DFT results

According to HSE12s, ScAlIn (F-43m) has a density of states N(E) averaged over approximately E_F ± 0.2 eV of 0.583 states/eV per atom, an average v_F of 5.231 10⁵ m/s, a G_VRH of 37.15 GPa, a Young's modulus E in the Hill approximation of 93.38 GPa, an elastic stiffness constant C11 of 110.5 GPa and an elastic stiffness constant C12 of 40.70 GPa.
At the SevenNet-l3i5 (machine-learned potential) level, NaLuSb2O6 (R3) shows a formation energy per atom of -1.98 eV/atom.
According to DFT (LDA), Sr2SiF8 (C2/m) (+2% [001] uniaxial strain) has a calculated E_g^dir of 6.614 eV.
At the DFT (r2SCAN) level, MgAg2Zn (Fm-3m) shows a density of states N(E) averaged over approximately E_F ± 0.2 eV of 0.245 states/eV per atom and an average v_F of 14.15 10⁵ m/s.
At the DFT (LDA) level, InGa3P3As (R3m) (on the lattice of InGa3P3Sb) shows a calculated E_gap of 0.00 eV.
At the HISS level, titanium nickel silicide (TiNi2Si2) (I4/mmm) shows a lowest q = 0 optical phonon frequency ν_opt (minus sign if imaginary) of 148.6 cm^-1.
According to r2SCAN+D3(BJ), hafnium sulfide (HfS2) (R-3m) has a crystal density of 5.876 g/cc, a mean nearest-neighbour (NN) spacing of 2.541 Å, an a of 3.633 Å, a unit-cell parameter c of 17.99 Å and a smallest separation between any hafnium atom and another atom of 2.541 Å. When HfS2 (hexagonal, P-3m1) is measured, the density is 6.03 g/cm³ (theoretical density).
According to PBEsol+SOC, ordered Ga0.75Al0.25P (P-43m) has a mean atomic volume of 20.2 Å³ per atom.
At the GAM level, BaPtSn2 (R-3m) shows a density of states N(E) averaged over approximately E_F ± 0.2 eV of 0.369 states/eV per atom and an average v_F of 6.086 10⁵ m/s.
According to rSCAN, cesium potassium sodium carbide (CsKNa2C4) (Pmm2) has a calculated E_gap of 4.00 eV.
At the DFT (LDA) level, Zr4CN2O (P2/m) shows a calculated E_gap of 0.00 eV.
According to hybrid DFT (HSE06), Zr4AsN2S (P-6m2) has a calculated E_gap of 0.00 eV.
According to OFR2, Sb4Te3 (R-3m) (at 1.5 GPa) has a density of states N(E) averaged over approximately E_F ± 0.2 eV of 0.093 states/eV per atom.
At the DFT (LDA) level, zirconium tin platinum sulfide (Zr2SnPtS8) (P3m1) (constrained to the Zr2SnPtSe8 lattice) shows a calculated E_gap of 0.64 eV.
At the DFT-PBEsol level, InGaN2 (P3m1) (-3% uniaxial strain along [0001], other dimensions held) (remark: without LO-TO splitting) shows a highest-frequency Γ mode without LO–TO splitting of 676 cm^-1.
According to hybrid DFT (HSE06), Ag7Sn (Fm-3m) (+1% biaxial strain in the (111) plane) has a calculated E_gap of 0.00 eV.
According to TM, CsCl-type RuSi (Pm-3m) (+1.12% shear, axes [110] and [001]) has a density of states N(E) averaged over approximately E_F ± 0.2 eV of 0.113 states/eV per atom, an energy difference ΔE with respect to the unstrained lattice of 0.439 meV/atom and a shear stress τ of 1.052 GPa.
According to DFT (r2SCAN), W2Ag2CuAl3 (P4mm) has a mean atomic volume of 15.1 Å³ per atom.
According to DFT (r2SCAN), cadmium mercury zinc telluride (Cd3HgZn2Te6) (P3m1) (at 0.5 gigapascals) (remark: without LO-TO splitting) has a highest-frequency Γ mode without LO–TO splitting of 190 cm^-1.
According to PET-OMAD-S (machine-learned potential), intermetallic ZrIrBi (F-43m) has a mean atomic volume of 21.9 Å³ per atom.
According to r2SCAN+SOC, intermetallic Ca2Rh2Zn (Immm) has a mean atomic volume of 20.0 Å³ per atom.
At the DFT-PBEsol level, In5GaAs3PSb2 (P1) shows an incompressibility of 54 GPa.
According to hybrid DFT (HSE06), ordered Mg0.4Cd0.6S (R3m) (at 2 gigapascals) has a calculated E_gap of 2.80 eV.
At the PET-OMAD-S (machine-learned potential) level, RbKLiRhH6 (P3m1) shows a mean atomic volume of 14.3 Å³ per atom.
According to r2SCAN+rVV10, intermetallic LaPdCuGa (R3m) has a formation energy per atom of -0.59 eV/atom.
According to DFT-PBEsol, Ag2CdSiSeTe3 (Cm) has a mean atomic volume of 29.0 Å³ per atom.
At the HSE06+D3 level, lead chloride (PbCl4) (I-42m) (at 6 gigapascals) (remark: without LO-TO splitting) shows a highest-frequency Γ mode without LO–TO splitting of 371 cm^-1.
According to DFT (LDA), AlInGa2As3Sb (Amm2) has a mean atomic volume of 25.0 Å³ per atom.
At the SCAN level, KRuSe2 (R3m) shows a density of states N(E) averaged over approximately E_F ± 0.2 eV of 0.978 states/eV per atom and an average v_F of 1.882 10⁵ m/s.
At the evGW@r2SCAN level, BaGeAs2O8 (C2/m) (-1% biaxial strain parallel to (001)) shows a calculated E_g^dir of 6.971 eV.
According to SG4, MgZnGe2As4 (Pc) has a formation energy per atom of -0.12 eV/atom.
At the DFT-PBEsol level, calcium magnesium tin germanide (Ca4Mg4Sn3Ge) (I4mm) shows a speed of sound (shear waves, polycrystal) of 2.806 km s⁻¹ and a Θ_D (elastic) of 312.5 K.